First-principles data

beta-Pd₂As, r²SCAN geometry by PBEsol + Boltzmann transport with a constant mean free path (remark: the same calculation in r2SCAN missed its lab check) => apparent carrier density from the size of the mean Hall coefficient at 295 K 11.5 ×10²² cm⁻³, Hall mobility at 295 K per nm of mean free path 0.380 cm²/(V s)